Calculated properties

Q: What does GAM give for the (001) surface of Pt4Cu5 [I4/mmm] (3.8 Å film)?
A: The work function Φ is 4.96 eV.

Q: What does r²SCAN give for the (101) face of FeNaP [P4/nmm] (d_slab = 9.8 Å)?
A: The work function Φ is 3.78 eV.